DFT results

TaC (tantalum monocarbide) [No. 225], randomly distributed substitutional H on C sites, 12% of C sites, equivalent to 5.8 per 100 total lattice sites by DFT-PBEsol → typical H–H NN distance 3.15 Å, typical interatomic distance from hydrogen to the closest carbon atom 3.03 Å, typical interatomic distance from hydrogen to the closest tantalum atom 2.08 Å, typical C–C NN distance 3.11 Å, typical interatomic distance from carbon to the closest tantalum atom 2.18 Å, typical Ta–Ta NN distance 3.08 Å
W₂N (ditungsten nitride) [No. 141], randomly distributed substitutional H on N sites, 36% of N sites, equivalent to 12.0 per 100 total lattice sites by DFT-PBEsol → typical H–H NN distance 2.81 Å, typical interatomic distance from hydrogen to the closest nitrogen atom 2.91 Å, typical interatomic distance from hydrogen to the closest tungsten atom 2.01 Å, typical N–N NN distance 2.81 Å, typical interatomic distance from nitrogen to the closest tungsten atom 2.08 Å, typical W–W NN distance 2.74 Å